{"compound": "La₃₁Bi", "space_group": "Pm-3m", "method": "r2SCAN meta-GGA", "modulus of elasticity in shear [GPa]": 12, "Young modulus [GPa]": 31}
{"compound": "AuScS₂", "space_group": "R-3m", "method": "HSE06 hybrid DFT", "average volume per atom [Å^3/atom]": 23.0}
{"compound": "Sr₂MoO₄", "space_group": "Cmce", "method": "r²SCAN+U+rVV10", "average volume per atom [Å^3/atom]": 14.3}
{"compound": "TiSiO₄", "space_group": "F-43m", "method": "r2SCAN meta-GGA", "total magnetic moment per atom [μB/atom]": 0.00}